Computed values

Formula & Symmetry & Case & Method & Remark & Result \\
\hline
o-Hf$_{0.5}$Zr$_{0.5}$O$_{2}$ layer with a TiN(111) electrode on each side & - & Ti atom (bonded to 3 N at 2.02 to 2.10 Å and 2 O at 2.12 to 2.27 Å; in the electrode's outer plane that the polarization points away from) in a stack & r²SCAN ΔSCF & atoms' shifts narrowly missed their lab check; one small model of the interface; the stack's own moments are left out & core-level Ti 2p3/2 binding energy (from the Fermi level, calibrated to one measured line) 454.73 eV; core-level Ti 2p binding-energy shift (relative to the mean line inside the electrode) -0.39 eV \\
adsorbed AlH$_{2}$I on Al/Rh-terminated RhAl(110) & - & - & r²SCAN+rVV10//rev-vdW-DF2 & the same calculation in rev-vdW-DF2 missed its lab check; a bond is so stretched that an adsorbate may be little more than its pieces; some starts fell apart, so it may be short-lived & adsorption energy (negative if bound) -3.69 eV; formation energy (against Al(s), HI(g) and H2(g)) -3.68 eV \\
hcp Ru(0001) / 2.4 O atoms per nm² / CsCl-type NiAl(110) junction & - & listed bottom to top, 13:7 surface-cell match, strain ≤ 1.1%, close-packed rows parallel & r²SCAN & an idealized interface; a lower structure may exist & net Bader charge per area of the O -4.3 e/nm² \\
reaction NH* + O* → OH* + N* on Mo/Si-terminated tetragonal MoSi2(110) & - & - & r²SCAN+rVV10//rev-vdW-DF2 & not checked against measurements & reaction energy (each species adsorbed separately) 0.47 eV \\
Hf-substituted GaN in the rocksalt structure (cation-site occupancy: 6.25% Hf, 2.08% compensating vacancies) & - & fully relaxed, single Ga$_{44}$Hf$_{3}$N$_{48}$ SQS & LDA & the same calculation in HSE06 missed its lab check & computed band gap (counting any defect levels) 0.62 eV \\
bare NiSi(010), in the setting Pnma, whose b is the shortest axis & - & reaction [C6H5N]H* + HfCl4 → [C6H5N]HfCl3* + HCl at a full inhibitor layer of aniline (bound by aniline → C6H6N* + H*; 2.7 per nm²), 1.13 nm² cell, gas at 10 Pa & transition-state theory on rev-vdW-DF2//r²SCAN+rVV10 & not checked against measurements; from a constrained structure, not a true saddle; the slab has a lower form; with estimated vibrations & Arrhenius activation energy of the reaction from the adsorbed state (250 °C) 1.98 eV; log10 of the rate constant of the reaction from the adsorbed state in s⁻¹ (250 °C) -6.0; log10 of the reaction probability per collision (250 °C) -15.2 \\
undoped tetragonal ZrO$_{2}$ (P42/nmc) with charge-uncompensated vacancies on 3.12% of O sites & - & coherent with the polar phase's (111) plane at -2% biaxial strain, in its own energetically preferred orientation, Zr$_{32}$O$_{62}$ simulation cell & LDA & the same calculation in r2SCAN+rVV10 missed its lab check & mean static permittivity (at fixed strain) 35.6; static permittivity normal to the film (at fixed strain, with its fourfold axis at about 55° to the film's normal) 38.9; lowest principal static permittivity (at fixed strain) 20.3; middle principal static permittivity (at fixed strain) 41.1; highest principal static permittivity (at fixed strain) 45.2 \\
beta-Si3N4 & P63/m & Si on N's site next to interstitial O, in its lowest form at each charge & DD-r²SCAN & not checked against measurements & transition level above valence band (-1/-3) 5.50 eV; pressure coefficient of the transition level's height above the valence band (-1/-3) -18 meV/GPa; pressure coefficient of the transition level's depth below the conduction band (-1/-3) 32 meV/GPa \\
Ta at the Σ3 (112)[1$\bar{1}$0] CTB in BCC Mo & - & substitutional solute on the Mo site, 1.37 atoms nm⁻² & PBEsol + Landauer transport & the same calculation in r2SCAN missed its lab check on pure metals' clean boundaries; the solute hardly binds there; the solute's site lies off the boundary plane; may not be converged & specific resistance added to the clean boundary's 0.029 fΩ m²; specific resistance 0.677 fΩ m²; mean electron reflection probability 45.7 %; Landauer conductance per area 0.6743 ×10¹⁵ S/m² \\
gaseous RuHF3 & - & name: trifluorohydridoruthenium & B2GP-PLYP-D3(BJ)//ωB97X-D3(BJ) & not checked against measurements; a ground state's spin is unsure & vertical ionization energy 10.64 eV; adiabatic ionization energy 10.41 eV; vertical electron affinity 1.53 eV; adiabatic electron affinity 3.19 eV \\
amorphous In-Ga-Zn oxide (In:Ga:Zn = 1:2:1) & - & O atom (bonded to 1 In and 2 Ga; 2.65 Å from the defect) at an O vacancy (charge +2; the missing O was bonded to 2 In and 1 Ga; nearest metals In at 2.4 Å, Ga at 2.6 Å, Ga at 2.8 Å, In at 3.0 Å and Ga at 3.2 Å) & r²SCAN & not checked against measurements; a learned potential made the glass; without the cell's charged background, about 0.2 eV higher per unit of positive charge; with the core hole its sign may differ & initial-state O 1s binding-energy shift (relative to its element's mean in the defect-free film) 0.00 eV; initial-state O 1s binding-energy shift (relative to the same atom without the defect) 0.38 eV \\
amorphous In-Ga oxide (In:Ga = 1:1) & - & O atom (bonded to 3 In; 3.87 Å from the defect) at interstitial H (charge -1; as a hydroxyl; nearest metals Ga at 2.4 Å, In at 2.6 Å, In at 2.7 Å, Ga at 2.8 Å and Ga at 2.9 Å) & r²SCAN & such values missed their lab check; a learned potential made the glass; the structure isn't a minimum in HSE06; metals trap two of the electrons, and in HSE06 such forms are almost never as stable as charge +1; includes a lasting rearrangement of the glass; the sign means little, as η is near 1 & quadrupole coupling C_Q of ¹⁷O -4.84 MHz; field-gradient asymmetry η 0.96 \\
indium gallium zinc oxide & R3m & $\mathrm{P_{Zn}}$ defect, modeled as ordered, charge state q = +3 & r²SCAN & - & on-site force constant of P (softest direction) 48.3 eV/Å²; on-site force constant of P (intermediate direction) 58.6 eV/Å²; on-site force constant of P (stiffest direction) 58.6 eV/Å² \\
the gas-phase reaction Al(CH3CH(CH2)CH3)2(iPr-amd) → Al(CH3CH(CH3)NC(CH3)NCHCH3)(CH3CH(CH2)CH3)2 + CH3 & - & iPr-amd: N,N'-diisopropylacetamidinate & PBE0-D3(BJ) & not checked against measurements & reaction enthalpy at 298 K 307.3 kJ/mol; reaction entropy at 298 K and 1 bar 186 J/(mol K) \\
gaseous MoCpBr & - & name: bromo(cyclopentadienyl)molybdenum & r²SCAN-D4//ωB97X-D3(BJ) & the singlet is spin-contaminated, so the true gap is probably about twice this & electronic energy of the singlet relative to the triplet 0.26 eV \\
Me-amd-covered Ru(0001) & - & 1.59 nm² cell, Me-amd: N,N'-dimethylacetamidinate & optB88-vdW//rev-vdW-DF2 & not checked against measurements; a forced packing, past saturation & mean formation energy per adsorbate (4.4 per nm², against CH4(g), NH3(g) and H2(g)) 3.49 eV \\
Cu-for-Hf substitution in amorphous Hf$_{41}$Si$_{11}$N$_{48}$ & - & averaged over the different sites & r²SCAN & not checked against measurements; a learned potential made the glass & substitution energy (against bulk Cu and bulk Hf) 3.02 eV \\
Si–N bond cleavage by F⁻ in the silicon nitride cluster model Si(NHSiH$_{3}$)$_{2}$(NH$_{2}$)-NH$_{2}$ in aqueous solution & - & 3 additional explicit water molecules, 1 M etchant, associative mechanism & ωB97M-V/SMD//B3LYP-D4 & this method missed its lab check; ωB97M-V's Si-N barriers are far below those from measured etch rates & gas-phase electronic part of the Gibbs energy barrier at 25 °C -44.1 kJ/mol; continuum solvation part of the Gibbs energy barrier at 25 °C 36.3 kJ/mol; zero-point part of the Gibbs energy barrier at 25 °C 8.2 kJ/mol; thermal enthalpy part of the Gibbs energy barrier at 25 °C -2.7 kJ/mol; entropic (-TΔS) part of the Gibbs energy barrier at 25 °C 61.2 kJ/mol \\
Co(0001) surface reaction step CoCl$_{2}$(s) + Si(CH$_{3}$)$_{3}$(s) → CoCl(s) + SiCl(CH$_{3}$)$_{3}$(s), with (s) denoting an adsorbed surface species & - & - & RPBE//rev-vdW-DF2 & the saddle is only one stage's, and another may be higher; DFT didn't follow the whole path & activation barrier from the separately adsorbed reactants 1.43 eV \\
gas-phase reaction [Mg(CF3)2]2 → 2 Mg(CF3)2 & - & - & ωB97M(2)//PBE0-D3(BJ) & not checked against measurements; a species has a lower, rearranged form & dissociation enthalpy at 298 K 191.7 kJ/mol \\
monoclinic ZrO2 & P21/c & Fe on Zr's site, charge +2, spin 3, about C1 symmetry, nucleus: O with 3 Zr at 2.15 to 2.24 Å, 2.94 Å from the atom with the most spin & HSE06 & - & isotropic ¹⁷O hyperfine coupling a -8.28 MHz; axial ¹⁷O hyperfine coupling b (A∥ = a + 2b) -20.3 MHz; quadrupole coupling eQVzz/h of ¹⁷O -13.0 MHz; field-gradient asymmetry η 0.03; net spin on the atom (in its Voronoi cell) 0.786 electrons; net s spin on the atom (in its PAW sphere) 0.012 electrons \\
amorphous oxide with a metal composition of In:Ga:Zn = 3:1:1 & - & In atom (bonded to 6 O at 2.11 to 2.47 Å), defect-free quenched configuration #3 & r²SCAN with semicore states & such values missed their lab check, which had only other elements; a learned potential made the glass & quadrupole coupling C_Q of ¹¹⁵In 356 MHz \\
cleavage of the W–O bond by H$_{2}$SO$_{4}$ in water for the WO$_{2}$(OH)-OWO$_{2}$OH cluster model of WO$_{3}$ & - & via initial addition of the incoming ligand to the metal, 1 M etchant as a preformed complex, 3 added explicit waters & r²SCAN-D4/SMD//B3LYP-D4 & this method missed its lab check; a lower path may exist; the metal has fewer neighbors than in many solids, so may react far more easily than its film; the metal may hold too few waters; ωB97M-V's barriers on metals are below measured ones; forms with a further bridge, which can be much lower, were left out & Gibbs energy barrier at 25 °C (largest rise from the reactants or any minimum reached first) 42.6 kJ/mol; log10 of the Eyring rate per bond in s⁻¹ (25 °C, 1 mol/L of preassociated etchant) 5.3 \\
Al$_{8}$Mo$_{3}$ & C2/m & $\mathrm{V_{Al}}$ defect, angle between the a and c axes of 101° & r²SCAN & not checked against measurements & migration volume (along b) 0.7 Å³; Vineyard attempt frequency (along b) 17 THz; magnitude of the saddle's imaginary frequency (along b) 4.1 THz \\